DFT results

- tetragonal LaO48Sr16Ta8Y7 in I4/m, no. 87: DFT-r2SCAN formation energy -3.44 eV/atom
- CaZnSn in P63/mmc: r²SCAN+rVV10 density 5.04 g/cm³, energy above competing phases 31 meV/atom, cohesive energy 3.03 eV/atom, states at Fermi level 0.09 per eV per atom
- triclinic bismuth triazide (Bi(N3)3) in P-1, no. 2, (100) face: HSE06, as a correction to r²SCAN+rVV10 ionisation energy by HSE06 7.07 eV, electron affinity by HSE06 3.77 eV
- orthorhombic BaSn in Cmcm, no. 63: DFT-r2SCAN density 5.32 g/cm³, cohesive energy 3.49 eV/atom, states at Fermi level 0.253 per eV per atom
- YTiSbO6 in P312: DD-r²SCANH with spin-orbit coupling computed band gap 5.57 eV
- tetragonal LaPt2Si2 in P4/nmm, no. 129: DFT-r2SCAN formation energy -1.19 eV/atom
- triclinic N6Sr5Ti2 in P-1, no. 2, neutral N-site vacancy: DFT-r2SCAN change of the net moment by a vacancy 1 μB
- YRh3B2 in P6/mmm: r²SCAN+rVV10 bulk modulus 231 GPa
- tetragonal Ag2BGaS4 in I-4, no. 82: the study of doping limits (r²SCAN, against HSE06's band edges) n-type doping limit below the conduction-band bottom 1.44 eV, p-type doping limit above the valence-band top -0.11 eV, higher doping limit 1.44 eV
- LaAgO2 in R-3m, (01-12) surface: DFT-r2SCAN adsorption energy of H2O on a metal or metalloid ion -0.71 eV, adsorption energy of NH3 on a metal or metalloid ion -0.65 eV, adsorption energy of H2O on a metal or metalloid ion less that of NH3 -0.05 eV
- tetragonal ClF4NO in I4cm, no. 108: r²SCAN+rVV10 density 2.45 g/cm³, energy above competing phases -35 meV/atom, cohesive energy 2.43 eV/atom
- tetragonal Ni2Pt3 (107) in I4/mmm, no. 139: DFT-r2SCAN surface energy 1.98 J/m2
- tetragonal CdGa2Hg4Te8 in I-4m2, no. 119, neutral Hg-site vacancy, Hg-rich: r²SCAN+rVV10 formation energy 1.00 eV
- monoclinic NbTa6W3 (100) in P21/m, no. 11: DFT-r2SCAN surface energy 2.96 J/m2
- tetragonal Co2Th2Tl in P4/mbm, no. 127: DFT-r2SCAN computed band gap 0.00 eV
- orthorhombic yttrium nickelate (YNiO3) in Pnma, no. 62, (100) face: DFT-r2SCAN surface energy 1.51 J/m2